With SCAN+rVV10, we obtain for rhombohedral Hf2ZnAl3 in R-3m, No. 166 a volume of 16 Å³/atom.